r2SCAN predicts that V3W2Cr4 (P-3m1) (remark: metallic, and in good metals electrons carry most of the heat) has a bulk-to-shear modulus ratio of 2.54, a v_l of 6.17 km s⁻¹, a shear sound velocity of 3.13 km s⁻¹, an average sound velocity of 3.51 km s⁻¹, a Θ_D of 445 K and a glass limit of κ_lat of 1.3 W/(m·K). r2SCAN predicts that Ta2Nb5Mo4 (C2/m) has a stiffness matrix element C11 of 344 GPa, a stiffness matrix element C12 of 147 GPa, a stiffness matrix element C13 of 152 GPa, a stiffness matrix element C22 of 356 GPa, a stiffness matrix element C23 of 143 GPa and a stiffness matrix element C33 of 334 GPa. r2SCAN+rVV10 predicts that Sc2Se3 (P-3m1) has an ab-plane hole mass of 1.3 mₑ and a hole effective mass along [001] of 0.42 mₑ. r2SCAN predicts that RhPd2Al3 (P-3m1) has a density of electronic states at ε_F of 0.42 per eV per atom. r2SCAN+rVV10 gives C4H6N4O7 (P-1) a formation energy per atom of -0.28 eV/atom. r2SCAN gives CsKHgO2 (I4mm) an average electron effective mass of 1.20 mₑ. r2SCAN predicts that the 119Sn Mössbauer effect in CaBi2SnO6 (R3) has a tin isomer shift referenced to SnO2 or CaSnO3 of 0.22 mm/s, a Sn quadrupole splitting of -0.26 mm/s, a principal component of the electric field gradient at the tin site of 3.13 ×10²¹ V/m² and a η of the EFG at Sn of 0.00. r2SCAN gives Zr2Ni3AuAl2 (P3m1) an abs. cross section per particle volume (small sphere in water, 400–700 nm) of 11 μm²/μm³ and an abs. cross section per particle volume (small sphere in water, 700–1350 nm) of 7.1 μm²/μm³. r2SCAN predicts that MgSc2Ta3N6 (C2/m) has an absolute value of the nuclear quadrupole coupling constant of scandium of 2.86 MHz and a highest Sc NQR frequency of 0.606 MHz. r2SCAN predicts that TiNiZn (Cmcm) has a principal component of the electric field gradient at the titanium site of -0.98 ×10²¹ V/m², a η of the EFG at Ti of 0.38, an absolute value of the nuclear quadrupole coupling constant of titanium of 5.82 MHz, a highest Ti NQR frequency of 1.23 MHz, a principal component of the electric field gradient at the nickel site of -2.52 ×10²¹ V/m² and a η of the EFG at Ni of 0.04. r2SCAN shifted to the HSE06 gap gives RbBiCr4O14 (P21/c) a direct absorption edge (α = 1 μm⁻¹) of 3.46 eV, a calculated E_onset − E_g of 0.03 eV, a direct absorption edge (α = 10 μm⁻¹) of 3.52 eV, a direct optical absorption coefficient α at λ = 589 nm of 0.00 per μm and a η_max of an ideal 0.5 μm thick solar cell (direct transitions only) of 1.4 %. r2SCAN predicts that Hf5Ru6Ga (Immm) has a product of resistivity and electron mean free path along the least favourable axis of 26.3 ×10⁻¹⁶ Ω m². r2SCAN shifted to the HSE06 gap predicts that Sr2Zn3(PO4)2(TeO3)2 (P21/c) has a refractive index extrapolated to infinite wavelength of 1.81, a clamped-ion dielectric permittivity ε(∞) of 3.28, a refractive index n (λ = 589 nm) of 1.84, an optical anisotropy Δn in the long-wavelength limit of 0.086, a double refraction for 589 nm light of 0.096 and a reciprocal dispersive power of 40. r2SCAN gives AgIn(HPO4)2 (P21/c) a calculated lowest direct bandgap of 3.09 eV. r2SCAN predicts that HfIn3 (I4/mmm) has an electronic density of states N(E_F) with SO coupling of 0.30 per eV per atom. r2SCAN+rVV10 gives AgSnSbTe3 (P21/m) a conduction-band density-of-states effective mass of 1.4 mₑ, an effective density of states for electrons at T = 300 K of 4.2e+19 cm⁻³, an energy separation to the next conduction band of 0.00 eV, a m_h* of 0.29 mₑ, a density of states effective mass of holes of 1.0 mₑ and a valence-band effective DOS at 300 K of 2.7e+19 cm⁻³. r2SCAN+rVV10 predicts that C22H28Br2N4O2PdS2 (P-1) has an average Bader charge of Br of -0.47 e. r2SCAN gives Ga2Sn3 (I4/mmm) a d_NN(Ga–Sn) of 3.08 angstrom. r2SCAN predicts that Hf2ZrRh4Si4 (Immm) has a B_0 of 204 GPa. r2SCAN gives pyrochlore Cu2Hg2SF6 a η of the EFG at F of 0.17. r2SCAN gives Y4Ir7Ga6 (Im-3m) an absorptive part of the interband relative permittivity at 3 eV of 19 and an absorptive part of the interband relative permittivity at 5 eV of 9.0. r2SCAN gives Ti2VPt (P42/mmc) a B_0 of 163 GPa. r2SCAN predicts that Nb6CrRu5 (Cmmm) has a R(450 nm) of 59 %, a R(550 nm) of 61 %, a R(633 nm) of 58 % and a R(650 nm) of 58 %. r2SCAN+U gives Cu6MgOF11 (P1) an average volume of copper atoms by Bader partitioning of 10.1 Å3, an average volume of magnesium atoms by Bader partitioning of 4.5 Å3, an average volume of oxygen atoms by Bader partitioning of 11.3 Å3 and an average volume of fluorine atoms by Bader partitioning of 13.6 Å3.